Calculated properties

GFN1-xTB (tight binding) run on 4H-SiC in P63mc, under uniaxial strain of -1% in the [0001] direction finished: energy relative to the unstrained structure = 1.520 meV/atom, uniaxial stress (tension positive) = -4.344 GPa
PBEsol run on SrRuO3 in Imma, +3% biaxial strain in the (001) plane finished: maximum distance from Sr to its first-shell neighbors = 2.582 Å, lattice strain Δd/d0 of the (001) planes = -2.647 %
PBE run on HfTiS4, two-dimensional structure, in-plane εxx = εyy = +1% finished: EA = 5.64 eV
RPBE run on CaPt2Al9 in P6/mmm, biaxially strained by +2% in the (0001) plane finished: average volume per atom = 19.8 Å3/atom